r2SCAN gives ZnGaN2 (space group P-4m2) (remark: doubtful: the cell and its end members may not have kept one structure) a mixing enthalpy with respect to F-43m ZnN and F-43m GaN of 13.85 meV per atom.